Simulation summary

Compound & Space group & Theory & Remark & ω_max(Γ) [cm^-1] \\
\hline
Ba5(BO3)3(CN) & C2221 & DFT (r2SCAN) & without LO-TO splitting & 2120 \\
MnNi2F6 & P-31m & r²SCAN+U & without LO-TO splitting & 482 \\